Computed values

BEEF-vdW on rescaled rev-vdW-DF2 geometries gives the TiSi(210) slab with one S atom substituted at the Si site 5.0 Å below its Si/Ti-terminated surface (lattice constants b < c < a) (remark: the same calculation in rev-vdW-DF2 missed its lab check on pure metals) a formation energy of substitutional S on the Si site relative to H2S(g) − H2(g) and Si(s) of 0.39 eV.
rev-vdW-DF2 gives Ta in place of one N atom 2.4 Å below the N-terminated ε-TaN(10-11) surface (Ta relaxes off the site) (remark: this method missed its lab check on pure metals; metastable, as a structure with a displaced host atom lies over 1 eV lower) a ΔE_sub for Ta replacing N, bulk Ta and gas-phase NH3 − 3/2 H2 references of 8.06 eV.
rev-vdW-DF2 gives the RuAl(110) slab with one Zr atom substituted at the Al site 4.2 Å below its Al/Ru-terminated surface (remark: this method missed its lab check on pure metals) a ΔE_sub (Zr from Zr(s), Al to Al(s)) of -0.10 eV.
RPBE on rescaled rev-vdW-DF2 geometries gives H in place of one Al atom 4.7 Å below the Al(111) surface (H sits at the side of the vacancy, whose formation is included) (remark: the same calculation in rev-vdW-DF2 missed its lab check on pure metals) a substitution energy of H for Al, H from gaseous ½ H2, Al returned to solid Al of 1.09 eV.
BEEF-vdW on rescaled rev-vdW-DF2 geometries gives Si/Ti-terminated C54-TiSi2(131) with one Ti atom at 0.6 Å depth replaced by In (lattice parameters a < b < c, In moves off the lattice site on relaxation) (remark: the same calculation in rev-vdW-DF2 missed its lab check on pure metals) a ΔE for host + InH3(g) → host with In in place of one Ti + 3/2 H2(g) + Ti(s) of 0.31 eV and a segregation energy relative to the equivalent site 4.6 Å below the surface (negative if this site is favored) of -1.62 eV.
RPBE on rescaled rev-vdW-DF2 geometries predicts that H in place of one Si atom 4.4 Å below the Si-terminated tetragonal MoSi2(112) surface (H sits at the side of the vacancy, whose formation is included) (remark: the same calculation in rev-vdW-DF2 missed its lab check on pure metals) has a substitution energy of H for Si, H from gaseous ½ H2, Si returned to solid Si of 2.44 eV.
RPBE on rescaled rev-vdW-DF2 geometries predicts that Mo_Al in NiAl(100) (Al termination, depth 2.9 Å) (remark: the same calculation in rev-vdW-DF2 missed its lab check on pure metals; the clean slab may be magnetic) has a ΔE_sub (Mo from Mo(s), Al to Al(s)) of 2.10 eV.
BEEF-vdW on rescaled rev-vdW-DF2 geometries gives ferromagnetic Ni(100) with one Ni atom at a depth of 5.2 Å replaced by Zr (remark: the same calculation in rev-vdW-DF2 missed its lab check on pure metals) a formation energy of substitutional Zr on the Ni site, referenced to solid Zr and ferromagnetic solid Ni of -0.93 eV.
RPBE on rescaled rev-vdW-DF2 geometries predicts that Rh in place of one Mo atom 1.4 Å below the Mo(100) surface (remark: the same calculation in rev-vdW-DF2 missed its lab check on pure metals) has a ΔE_sub (Rh from Rh(s), Mo to Mo(s)) of 0.47 eV and a segregation energy relative to the equivalent site 4.6 Å below the surface (negative if this site is favored) of 0.11 eV.
rev-vdW-DF2 gives the As_Ru defect 0.3 Å below the Ru(10-11) surface (remark: this method missed its lab check on pure metals) a ΔE for host + AsH3(g) → host with As in place of one Ru + 3/2 H2(g) + Ru(s) of -2.13 eV and a segregation energy relative to the equivalent site 4.4 Å below the surface (negative if this site is favored) of -2.13 eV.
BEEF-vdW on rescaled rev-vdW-DF2 geometries gives Sc in place of one Si atom 5.0 Å below the Ni/Si-terminated NiSi(010) surface (axes b < a < c) (remark: the same calculation in rev-vdW-DF2 missed its lab check on pure metals) a ΔE_sub (Sc from Sc(s), Si to Si(s)) of 0.28 eV.